When Mg substituting for Bi (8-fold site) in CaRhBi2 [P4/nmm] (1 in 16) is calculated with HISS, the density of states within about 0.4 eV of the Fermi energy is 0.448 states/eV per atom. When K substituting for Rb in RbBi2 [Fd-3m] (25% K) is calculated with LAK (remark: doubtful: the k-mesh, or the interpolation on it, may be too coarse), the density of states within about 0.4 eV of the Fermi energy is 0.505 states/eV per atom.